Task: estimate the DD-r2SCANH result for La substituting for Sr in SrMgSe2 (R-3m) (1 in 7) (remark: doubtful).
Answer: net spin magnetic moment per cell 0.250 Bohr magnetons and maximum atom-resolved spin moment 0.067 Bohr magnetons

Task: estimate the r²SCAN result for oxygen at a substitutional site (7-fold site) in alpha-B (1/48 substitution).
Answer: net spin magnetic moment per cell 1 Bohr magnetons and maximum atom-resolved spin moment 0.198 Bohr magnetons

Task: estimate the PBEsol+SOC result for a neutral Ge vacancy in HfGeSiN4 (I212121) (28-atom cell) (remark: doubtful: the cell, or its vacuum, may be too small for this result).
Answer: net spin magnetic moment per cell 1.996 Bohr magnetons, maximum atom-resolved spin moment 0.431 Bohr magnetons and maximum magnitude of the site-projected orbital moment 0.002 Bohr magnetons

Task: estimate the r2SCAN+rVV10 result for oxygen-site phosphorus (site 5 of 5) in Zn2In2O5 (R3m) (1/20 substitution).
Answer: net spin magnetic moment per cell 1 Bohr magnetons and maximum atom-resolved spin moment 0.320 Bohr magnetons